First-principles data

Mn$_{3}$CrO$_{6}$ (space group Ia-3, No. 206) was studied in r2SCAN, where its volume equals 10.3 Å³/atom.
Within r2SCAN, ZnHf$_{2}$O$_{5}$ (space group Cc, No. 9) is found to have a volume of 12.5 Å³/atom.
ZrMn$_{6}$Ge$_{5}$Sb (space group P-6m2, No. 187) was studied in r2SCAN, where its volume equals 14.8 Å³/atom.
YFeScCrN4 (space group P21212) was studied in r2SCAN, where its volume equals 11.1 Å³/atom.